Calculated properties

* the transition state in the aqueous cleavage of the Ta-O bond of TaO(OH)2-OTaO(OH)2 (a cluster model of Ta2O5) by OH⁻, 1 further explicit water, etchant at 1 mol/L, hydrolysis; at this point: Ta-O breaks: B3LYP-D4/C-PCM Ta-O bond distance (bond to the leaving group) 3.171 Å, imag. freq. (abs. value) 64 cm-1